First-principles data

La₃AuGa₃Ge₂ (space group P-62m) was studied in r²SCAN, where its plasma energy equals 2.85 eV, its square root of the mean-square Fermi velocity equals 3.80 ×10⁵ m/s, its ρλ equals 24.8 ×10⁻¹⁶ Ω m², its smallest intraband plasma frequency equals 2.49 eV, its largest principal value of ω_p equals 3.02 eV and its ρ × λ (best axis) equals 23.6 ×10⁻¹⁶ Ω m².
CuFeRhO4 (space group P4122) was studied in r²SCAN+U, where its main component V_zz of the EFG tensor at Rh equals -2.31 ×10²¹ V/m² and its Rh quadrupolar asymmetry parameter η_Q equals 0.49.
Within HSE06, CsMnCl3·2H2O (space group Pcca) is found to have a calculated band-gap energy of 5.54 eV.
Within r²SCAN+U+rVV10, Rb₃K₃NiBr₈ (space group R-3m) is found to have a mean Rb Bader volume of 28.6 Å^3, a mean K Bader volume of 22.0 Å^3, a mean Ni Bader volume of 12.0 Å^3 and a mean Br Bader volume of 42.0 Å^3.
Cs2Rb3AtO6 (space group C2/m) was studied in r²SCAN, where its mean Cs Bader volume equals 34.0 Å^3, its mean Rb Bader volume equals 26.0 Å^3, its mean At Bader volume equals 11.8 Å^3 and its mean O Bader volume equals 16.8 Å^3.
K4Zn2SnSi (space group Amm2) was studied in r²SCAN, where its effective electron mass in the a direction equals 0.49 m_0, its m_e* along b equals 0.79 m_0 and its m_e*[001] equals 2.0 m_0.
Within HSE06, CsRbK₂Sb₂O₅ (space group Cm) is found to have a calculated min. direct gap of 3.97 eV, a calculated band gap in the presence of spin-orbit coupling of 3.94 eV and a calculated lowest direct bandgap including spin-orbit interaction of 3.96 eV.
Ni₆Ge₂As (space group P-62m) was studied in r²SCAN, where its number of 4s electrons per arsenic atom in filled states equals 1.6, its centroid of the occupied As 4s PDOS (E_F = 0) equals -13.41 eV, its number of 4p electrons per arsenic atom in filled states equals 3.8 and its centroid of the occupied As 4p PDOS (E_F = 0) equals -6.00 eV.